Within ωB97X-D3(BJ), the transition state of the gas-phase protolysis NbCp(CO)4 + HI → NbI(CO)4 + CpH (singlet PES) is found to have a Nb-C distance (breaking bond) of 2.35 Å, a bond order (Mayer) of the Nb–C bond undergoing cleavage of 1.85, a H-I distance (breaking bond) of 2.22 Å, a bond order (Mayer) of the H–I bond undergoing cleavage of 0.43, a bond-forming Nb···I distance of 3.99 Å and a BO_Mayer(Nb–I) of the forming bond of 0.15.